Calculated properties

We ran DFT-HSE06 on the Mg_Ga–In_Ga center in beta-Ga₂O₃ in C2/m (charge 0, spin 1/2, on the Ga site with 6 O at a mean 2.00 Å and the Ga site with 6 O at a mean 2.00 Å, about C1 symmetry, nucleus: Ga with 4 O at 1.81 to 1.91 Å, 1.91 Å from the atom with the most spin) (remark: the isotropic part lacks core polarization) and found that its ⁶⁹Ga A-tensor eigenvalue of least magnitude is -73.2 MHz, its ⁶⁹Ga A-tensor eigenvalue of intermediate magnitude is -78.3 MHz and its gallium-69 hyperfine parameter along the principal axis of strongest coupling is -81.4 MHz.
We ran DFT-HSE06 on Sc on Ga's site next to interstitial F in wurtzite GaN in P63mc (charge 0, spin 1/2, about Cs symmetry, nucleus: Ga with 4 N at 1.94 to 1.95 Å, 4.15 Å from the atom with the most spin, mean of 2 alike) (remark: this charge is never the stable one; the isotropic part lacks core polarization) and found that its ⁶⁹Ga A-tensor eigenvalue of least magnitude is 0.26 MHz, its ⁶⁹Ga A-tensor eigenvalue of intermediate magnitude is -4.37 MHz and its gallium-69 hyperfine parameter along the principal axis of strongest coupling is -4.80 MHz.